Mg-Nb-Cu compound MgNbCu4 (space group F-43m) by PBEsol → unscreened plasma energy averaged over polarisation directions 3.296 eV, mean ρ_0 × λ over crystal directions 13.22 10⁻¹⁶ Ω m², Poisson's ratio (Hill) 0.307, longitudinal wave speed c_L in a polycrystal 5.518 km/s, polycrystalline shear wave velocity 2.910 km/s, θ_D from the mean sound velocity 407.0 K
BaAgAl2Si (space group Imm2) by PBEsol (remark: doubtful) → unscreened plasma energy averaged over polarisation directions 3.796 eV, mean ρ_0 × λ over crystal directions 24.57 10⁻¹⁶ Ω m²
Sc-Ru-Pt compound Sc3Ru2Pt (space group P4/mmm) by PBEsol (remark: doubtful) → unscreened plasma energy averaged over polarisation directions 4.937 eV, unscreened plasma energy in the basal plane 4.956 eV
Hf-Zr-Re compound HfZrRe4 (space group F-43m) by PBEsol → unscreened plasma energy averaged over polarisation directions 5.501 eV, mean ρ_0 × λ over crystal directions 7.151 10⁻¹⁶ Ω m², Poisson's ratio (Hill) 0.395, longitudinal wave speed c_L in a polycrystal 4.631 km/s, polycrystalline shear wave velocity 1.933 km/s, θ_D from the mean sound velocity 253.3 K